Simulation summary

| compound | system | method | remark | lowest-formation-energy charge state at the VBM of orthorhombic HfO₂ [e] | equilibrium defect charge state for E_F at the orthorhombic HfO₂ CBM [e] |
|---|---|---|---|---|---|
| V_O near the interface of orthorhombic HfO₂ with its (100) face on amorphous SiO₂ | d = 0.3 Å from interface 1 into the orthorhombic HfO₂ layer, nearest neighbours 2 Hf, 1 Si | HSE06 | one site in one model; shallow levels aren't counted | 2 | -2 |